Task: estimate the RPBE result for the (100) surface of ThCuAu2 (space group Pmmn).
Answer: E_ads(C) from RPBE 2.41 eV, RPBE-calculated adsorption energy E_ads for CO -1.13 eV and ΔE(*C) − ΔE(*CO) (GGA-RPBE) 3.54 eV

Task: estimate the r²SCAN+rVV10 result for half-Heusler BiPdYb.
Answer: volume per atom 24.6 Å³ per atom

Task: estimate the DFT (r2SCAN) result for PON (space group P212121) (no spin).
Answer: volume per atom 12.2 Å³ per atom

Task: estimate the hybrid DFT (HSE06) result for Ag2U2O7 (space group Imma).
Answer: calculated minimum direct band gap 3.02 eV

Task: estimate the PBEsol result for Si: silicon with 1 B and 3 N added, and 3 Si removed, structure d3aa22.
Answer: net change in energy since the start -0.23 eV

Task: estimate the r²SCAN+rVV10 result for LiBaYTe3 (space group Cmcm).
Answer: volume per atom 32.0 Å³ per atom

Q: What does DFT (r2SCAN) give for Lu2O2S (space group P-3m1)?
A: The G-modulus is 76 GPa and the Young's modulus is 193 GPa.

Task: estimate the DD-r²SCANH with spin-orbit coupling result for tetragonal YOCl (space group P4/nmm).
Answer: calculated bandgap 7.54 eV